DFT results

Sr2Cu2SiGe3 (Amm2) by LDA+SOC → DOS near E$_{F}$ (about ±0.2 eV) 0.348 states/eV per atom
Zr$_{5}$S$_{4}$ (No. 87) by r2SCAN-L → DOS near E$_{F}$ (about ±0.2 eV) 0.731 states/eV per atom
LaMg2Si2 (P-3m1) by HSE06 hybrid DFT → DOS near E$_{F}$ (about ±0.2 eV) 0.449 states/eV per atom
ZrNbSe$_{4}$ (No. 10), +3% uniaxial deformation along [001], cell otherwise fixed by r2SCAN+rVV10 → DOS near E$_{F}$ (about ±0.2 eV) 0.452 states/eV per atom, E$_{strain}$ 7.924 meV per atom, axial stress under uniaxial loading (tensile positive) 3.583 GPa